Calculated properties

DFT (r2SCAN) run on GaScAl2O6 (Imm2) finished: volume = 9.3 Å³/atom
DFT-PBEsol run on TiPdSi2 (P21/m), 9 GPa finished: volume = 13.9 Å³/atom